- a free-standing (111) film of 5 cation layers cut from polar orthorhombic (Pca21) Hf0.5Zr0.5O2, polar axis c, Hf and Zr in alternate planes, with 4 × (O replaced by NH) on each face per 45 Å² cell: PBEsol on r2SCAN+rVV10 geometries (remark: not checked against measurements; sensitive to the arrangement of H) vacuum level offset ΔE_vac (positive polar face minus negative polar face) -1.21 eV
- hafnium (P6_3/mmc), shear plane (10-10), shear direction [-12-10], remaining stresses zero: PBEsol Cauchy shear stress at 1.4% shear strain 0.83 GPa, Cauchy shear stress at 3.5% shear strain 2.00 GPa, Cauchy shear stress at 7% shear strain 3.56 GPa, Cauchy shear stress at 8.8% shear strain 4.00 GPa, Cauchy shear stress at 9.4% shear strain 4.03 GPa, Cauchy shear stress at 10.5% shear strain 3.92 GPa
- H2* → 2 H* on the (110) facet of Al3Ti, Al-terminated and precovered with 8.6 I per nm², simulation cell of 1.4 nm² in the surface plane: rev-vdW-DF2 (remark: this method missed its lab check on clean surfaces' barriers; the surface itself rearranges; the layer rearranges into a lower form than its reference; the layer has a lower arrangement that the search missed; counts from the reactant's rearranged layer; the top may be too high, as its layer is in a higher form than the reactant's; the search may have missed a lower arrangement of the layer; may include a further rebuilding of the surface; a lower path may have been missed; DFT didn't follow the whole path) activation energy from the adsorbed reactant 1.41 eV
- monoclinic ZrO2 (P21/c), N on O's site next to Sc on Zr's site, charge -1, spin 1/2, on the O site with 4 Zr at a mean 2.21 Å, about C1 symmetry, nucleus: O with 3 Zr at 2.15 to 2.28 Å and 1 Sc at 2.20 Å, 2.69 Å from the atom with the most spin: HSE06 (remark: this charge is never the stable one) ¹⁷O Fermi contact term -14.1 MHz, ¹⁷O anisotropic hfi parameter (A∥ − a)/2 -6.26 MHz, ¹⁷O quadrupole coupling constant -1.00 MHz, η 0.55, spin density integrated over the atom's Voronoi cell 0.035 electrons, local s-channel spin population (PAW-sphere projection) 0.002 electrons